Calculations on GdAgTi2O6(211) surface (Pmn21) with DFT-r2SCAN yield a surface energy of 1.22 J/m2.

Calculations on the (01-12) surface of Cu37Ga9Si6 (R3m) with DFT-PBEsol yield a surface energy of 1.39 J/m2.

Calculations on ordered Hg0.125Zn0.875Te(331) surface (F-43m) with DFT-r2SCAN yield a surface energy of 0.38 J/m2.

Calculations on the (120) surface of Cs3AsTe4 (Pnma) with DFT-r2SCAN yield a surface energy of 0.18 J/m2.

With DFT-r2SCAN, we obtain for LiMg5Sn5VN12(032) surface (Pc) (remark: may be polar) a surface energy of 1.72 J/m2.

With DFT-r2SCAN, we obtain for Ti4O5N2(10-2) surface (P-1) a surface energy of 1.01 J/m2.

With DFT-r2SCAN, we obtain for the (101) surface of ZnInGaGeAs4 (I-4) a surface energy of 0.77 J/m2.

With r²SCAN+rVV10, we obtain for RbNbSe3(110) surface (P212121) (remark: perhaps lowered by a distortion) a surface energy of 0.36 J/m2.